Simulation summary

r2SCAN ΔSCF predicts that an In atom (neighbours O at 2.06, 2.06, 2.15, 2.20 and 2.26 Å; nearest metal Ga at 3.17 Å; 2.33 Å from the defect) at an O vacancy (charge +2; the missing O was bonded to 3 In; nearest metals In at 1.9 Å, In at 2.3 Å, In at 2.3 Å, Ga at 3.0 Å and Ga at 3.5 Å) in a-InGaZnO4 cooled at a rate of 3 × 10¹² K/s (remark: not checked against measurements; a learned potential made the glass; without the cell's charged background, about 0.2 eV higher per unit of positive charge) has a ΔBE(In 3d) relative to the In mean in the defect-free film of 0.12 eV.